Calculated properties

Q: What does r2SCAN+U give for MoFeLaBaO<sub>6</sub> [No. 112]?
A: The density ρ is 6.73 g cm⁻³.

Q: What does DFT-r2SCAN give for Tl<sub>5</sub>Si<sub>2</sub> [No. 14]?
A: The atomic volume is 27.3 Å3/atom.

Q: What does r2SCAN+rVV10 give for the (120) surface of KVO3 [Pbcm]?
A: The ionization energy is 7.20 eV.

Q: What does DFT-r2SCAN give for Ru<sub>3</sub>MnMg<sub>3</sub>Sb<sub>3</sub>O<sub>20</sub> [No. 35]?
A: The formation energy per atom is -1.74 eV/atom.